DFT results

When the reaction Ru(C5H5)* + H2 → RuH(C5H5)* + H* (with that H on an atom that held the fragment) on methylated amorphous SiO2 (a model of SiOCH), with 2.8 Si-CH3 and 1.4 OH per nm², carrying the product of O-H* + RuCp2 → O-Ru(C5H5)* + CpH (1.45 nm² cell) is calculated with r²SCAN+rVV10 (remark: one patch of a glass that a learned potential made; the slab may have a lower form), the d(H–O) of the new bond in the product is 0.98 Å and the d(Ru–H) of the new bond in the product is 1.68 Å.